Calculated properties

Formula	Symmetry	System	Functional	Remark	Result
dimerized Si(100) (2×1) fully covered by OH/H pairs, one per dimer, with the OH groups in line along one side of the row	-	O atom (in C4H12O4Ti; bonded to C and Ti; one of 2 alike) of reacted Ti(OMe)4 (turned into C4H13O5Ti (with OH from the slab, on Si)), areal coverage of 0.85 per square nanometer	r2SCAN on r2SCAN+rVV10 geometries	the surface is metastable, as it has a lower form; other products may be lower	ground-state q_Bader(O) -1.13 e; q_Bader(O) with the core hole (hole charge included) -0.68 e; core-hole-induced increase in the adsorbate's Bader electron count (overestimates CT) 0.19; max–min spread in initial-state O 1s chemical shifts among like atoms 0.14 eV
amorphous indium-zinc oxide (1:1 In:Zn)	-	O atom (bonded to 2 In and 2 Zn; 2.88 Å from the defect) at interstitial H (charge -1; as H on metal; nearest metals In at 1.9 Å, Zn at 2.0 Å, In at 2.2 Å, In at 3.0 Å and In at 3.4 Å)	r2SCAN meta-GGA	not checked against measurements; a learned potential made the glass; usually not the lowest form at this charge; includes a lasting rearrangement of the glass; without the cell's charged background, about 0.2 eV higher per unit of positive charge; with the core hole its sign may differ	O 1s binding energy shift in the initial-state approximation, relative to the O mean in the pristine film -0.05 eV; initial-state O 1s core-level binding energy shift relative to the same atom in the defect-free structure -0.06 eV
bare (-111) surface of monoclinic ZrO2	-	surface Zr atom (bonded to 6 O and H, and to C of the adsorbate; 1.5 Å below the adsorbate-free surface's top heavy atom) beside intact adsorbed Zr(NEtMe)4, areal coverage of 0.75 per square nanometer	r2SCAN+rVV10	-	shortest Zr–O bond 2.07 Å; maximum Zr–O bond length 2.15 Å; bond length d(Zr-H) 2.29 Å; r(Zr_surf–C_ads) 2.91 Å
gallium antimonide	F-43m, No. 216	C_Sb substitutional defect at a 30° Shockley partial with Sb core, Burgers vector 1/6⟨112⟩, line along ⟨110⟩, glide plane (111), core structure: glide set, with its core atoms paired along the line, one defect per 17.3 Å of line	r2SCAN meta-GGA	this method missed its lab check in Si; includes the potential of a charged line, which depends on the cell	defect–dislocation binding energy for q = -1, positive for attraction 0.62 eV
reaction ScCp2* → Sc(Cp)* + (Cp)* on Sc/Si-terminated ScSi(010) (axes c < a < b)	-	-	rev-vdW-DF2	DFT didn't follow the whole path	stretched Sc-C bond length in the TS geometry (bond breaking) 3.26 Å; magnitude of the imaginary vibrational wavenumber at the saddle point, slab kept rigid 71 cm^-1; net Bader charge of the adsorbate at the transition state -0.65 e; ZPE(TS) − ZPE(reactant state) -0.05 eV
ordered Ga0.25Al0.75P	P-43m, No. 215	palladium dopant on a gallium site (Pd_Ga), alloy with ordered site occupancies	r2SCAN with HSE06 band edges	less sure for a partly filled d or f shell; a charge may not be stable	(2+/1+) charge transition level above the VBM 0.09 eV; (2+/1+) charge transition level below the CBM 2.22 eV
wurtzite GaN containing 33.3 at.% gadolinium relative to total cations	-	biaxially strained (+2%) (0001) film, single Ga32Gd16N48 SQS, coherent polarization reversal through the layered hexagonal phase	r2SCAN meta-GGA	-	c-axis spontaneous polarization, half the polarization change on switching 97.8 μC/cm²
glassy InGaZnO4	-	O atom (neighbours Ga at 1.83 Å (which has 4 O), In at 2.18 Å (6 O), In at 2.21 Å (6 O); 3.71 Å from the defect) at an O vacancy with one H 2.3 Å away (charge -1; as H on metal; the missing O was bonded to 1 In and 2 Ga; the metals nearest to the vacant site are Ga at 1.5 Å, Zn at 1.6 Å, Zn at 2.3 Å, Ga at 2.5 Å and Ga at 3.0 Å)	LAK ΔSCF on r2SCAN geometries	not checked against measurements; a learned potential made the glass; metals trap two of the electrons, and in HSE06 such forms are almost never as stable as charge +1; without the cell's charged background, about 0.2 eV higher per unit of positive charge	ΔBE(O 1s) relative to the O mean in the defect-free film -0.08 eV
Hf0.5Zr0.5O2 (orthorhombic, (100) orientation) on SiO2 (amorphous)	-	Zr atom (bonded to 6 O at 2.02 to 2.52 Å and 1 F at 2.12 Å; bonded to the added F; 1.4 Å into the orthorhombic Hf0.5Zr0.5O2 from the interface) at an O vacancy with added F (charge +1; 0.4 Å into the orthorhombic Hf0.5Zr0.5O2 from the interface) in a stack	HSE06 ΔSCF	atoms' shifts narrowly missed their lab check; one small model of the interface; the alloy is an ordered stand-in	Zr 3d BE shift with respect to the mean line of pristine o-Hf0.5Zr0.5O2 0.79 eV
MgAl2O4 with an amorphous structure	-	one He atom, at one cell's bottleneck, in a ring of 4 Al and 4 O atoms, centred 1.67 Å from the nearest atom of the undisturbed glass, closest contact He to Al 2.00 Å	r2SCAN+rVV10	not checked against measurements; a learned potential made the glass; bonds of the glass change	permeation energy barrier ΔE_perm (top of the easiest pathway through the glass, with the free gas as zero) 1.68 eV; diffusion activation energy ED (maximum along the most favourable pathway through the glass, measured from the most stable site) 1.45 eV; zero-point energy correction to the permeation barrier 0.09 eV
C vacancy near the interface of Al2O3 on the (0001) face of 4H-SiC	-	4H-SiC(0001)/Al2O3, Si face, interface 1, 1.4 Å inside the SiC, site coordination 4 Si	HSE06 hybrid DFT	one site in one model; a metastable level; the defect moves or rebonds away from this site; not converged with the cell's size; this method missed its lab check	(+3/+2) charge transition level above the VBM of amorphous Al2O3 1.79 eV; EC − Et (+3/+2, a-Al2O3) 3.65 eV
clean AlN(10-10)	-	reaction Ti(NMe2)4 → Ti(NMe2)3* + NMe2* (dissociative adsorption), lateral cell area of 0.93 nm²	r2SCAN+rVV10	crowded by its periodic images	Bader charge on the reacting Al atom in the transition state 2.46 e; Bader charge on the reacting Ti atom in the transition state 2.08 e
amorphous indium-zinc oxide (1:2 In:Zn)	-	O atom (bonded to 2 In and 2 Zn; 3.55 Å from the defect) at an O vacancy (charge +2; the missing O was bonded to 2 In and 2 Zn; nearest metals In at 2.4 Å, In at 2.4 Å, Zn at 2.5 Å, Zn at 2.5 Å and Zn at 2.8 Å)	r2SCAN meta-GGA	not checked against measurements; a learned potential made the glass; includes a lasting rearrangement of the glass; without the cell's charged background, about 0.2 eV higher per unit of positive charge; with the core hole its sign may differ	O 1s binding energy shift in the initial-state approximation, relative to the O mean in the pristine film -0.36 eV; initial-state O 1s core-level binding energy shift relative to the same atom in the defect-free structure 0.13 eV
Ta2O5 with an amorphous structure	-	one triplet O2 molecule, at one cell's bottleneck, in a ring of 6 Ta and 6 O atoms, centred 1.8 Å from the nearest atom of the undisturbed glass, closest contact O to O 2.25 Å	r2SCAN+rVV10	a learned potential made the glass; bonds of the glass change; the search can miss sites where the gas takes an electron or reacts; the barrier is only a lower bound for its path; one of the path's saddles is unconfirmed, so the barrier may be too low; a lower path may be missing	hop length d over the migration barrier 2.1 Å; Δr_max of the glass atoms (initial to final state of the jump) 1.3 Å; energy barrier for that single jump from its higher-energy side at coarser settings 0.65 eV; ETS − E(deeper site) for that single hop at coarser settings 1.77 eV
gaseous VEtCl3	-	name: trichloro(ethyl)vanadium	binary-encounter-Bethe (BEB) theory on G0W0 levels//ωB97X-D3(BJ)	not checked against measurements	peak electron-impact TICS 19.6 Å²; position of the maximum in the electron ionisation cross-section 72 eV
H-terminated Ge(100)-(2×1) (one H per dimer atom)	-	etch step (*Ge)2(*GeH)GeBr + HCl(g) → (*Ge)2GeBrCl + *GeH2 (HCl breaking the Ge-Ge dimer bond), 1.28 nm² slab model	r2SCAN+rVV10	its k-points omit Γ, so the gap may be too wide	pre-reaction highest occupied energy level of the slab with respect to vacuum -5.21 eV; energy of the lowest unoccupied state of the initial slab, referenced to vacuum -3.82 eV
beta-silicon nitride	-	hafnium-vacancy pair (Hf_Si–V_N), charge 0, spin 1/2, on the N site with 3 Si at a mean 1.73 Å, about Cs symmetry, nucleus: N with 3 Si at 1.72 to 1.75 Å, 3.52 Å from the atom with the most spin, mean of 2 alike	r2SCAN on HSE06 geometries	in a test radical the isotropic part was over 25% off the all-electron value	¹⁴N isotropic hyperfine coupling constant 13.1 MHz; nitrogen-14 anisotropic hyperfine parameter (A∥ − a)/2 2.26 MHz
MFM capacitor at 0 V (ferroelectric: Pca21 Hf0.5Zr0.5O2 (001), both electrodes: Si-terminated CoSi2 (001))	-	8 cation planes thick, ordered alloy, fluorite-type CoSi2 strained to fit the film, abrupt single-domain model, polarization counted from cubic fluorite, with 1/2 N added for each outermost cation at its top interface, at the bottom electrode	RPBE on r2SCAN+rVV10 geometries	the same calculation in r2SCAN+rVV10 missed its lab check; the electrode is strained by up to 5.1%; includes any change in the interface's bonding	change in electron Schottky barrier height on polarization reversal (P away from minus toward the electrode) -0.07 eV
γ-InSe (R3m) doped with Cd on 6.25% of the In sites (1.1×10²¹ cm⁻³)	-	bulk layered crystal, periodic array of neutral dopants, site beside 3 Se and 1 In (in its layer's lower half, along z), at the undoped r2SCAN+rVV10 lattice, site symmetry 3m	r2SCAN on r2SCAN+rVV10 geometries	the same calculation in HSE06 missed its lab check; another form is close in energy, and other methods may prefer it	change in conductivity effective mass on including SOC (pristine host, rigid-band model, same hole density) 1 %
polar orthorhombic (Pca21) HfO2 with Y on 12.5% of the cation sites and compensating vacancies on 3.12% of the O sites, with the dopants filling adjacent cation planes in turn, normal to the polar phase's c axis	-	stress-free, Hf28Y4O62 cell, uniform polarization reversal with oxygen crossing the cation planes, through Pbcm	HSE06 on r2SCAN+rVV10 geometries	not checked against measurements; a more distorted form of the stress-free polar phase is lower; includes an atom's hop to another site	energy barrier to polarisation reversal, ΔEb 197.2 meV per formula unit
bare monoclinic HfO2(-111)	-	Ta atom (in C8H24N4Ta; bonded to 4 N, and to 2 O of the surface) of the adsorbed product of the step Ta(NMe2)5 → Ta(NMe2)4* + NMe2*, coverage 0.76 per nm²	r2SCAN ΔSCF on r2SCAN+rVV10 geometries	not checked against measurements; the product may have lower forms; less sure, as electrons probably drifted into a level that the hole pulls down; less sure for a transition metal in a compound	Ta 4f7/2 binding-energy shift from the gas-phase Ta(NMe2)5 reference (Ta bonded to 5 N) 1.40 eV; final-state (screening) part of the Ta 4f7/2 shift (relative to Ta bonded to 5 N in gaseous Ta(NMe2)5) -0.91 eV
otherwise clean Si(001)-2×1, with its top layer of Ge	-	reaction BCl* → B* + Cl* (decomposition of an adsorbed fragment; the group's Cl moves to a surface Ge atom that is two bonds from its site) bridging the two atoms of one dimer (Ge and Ge), 2.36 nm² cell	RPBE//r2SCAN+rVV10	not checked against measurements; the reference surface isn't in its lowest form	reaction energy (to the product, at the best site found) 0.16 eV
titanium silicocarbide	P6_3/mmc, No. 194	vacancy-assisted calcium migration, Si-site substitutional–vacancy pair, vacancy also on the Si site	RPBE on r2SCAN geometries	not checked against measurements	binding energy of the solute–vacancy pair (positive values mean binding) -0.08 eV
diffusion of the pair of substitutional Cu and a vacancy on Ni sites along the coincidence interface of NiAl(110) with Si-terminated 3C-SiC(111)	-	periodic interface cell with 10:14 surface cells, 10.9° between the lattices, SiC strain 1.4% × -0.6%	DFT (PBEsol)	the same calculation in r2SCAN missed its lab check; an idealized interface; a path might leave an antisite behind	migration barrier along [1-10] 2.82 eV; lowest activation energy for migration along the boundary minus that in the bulk 0.16 eV; migration barrier in the easiest direction minus the bulk's, plus the segregation energy -0.19 eV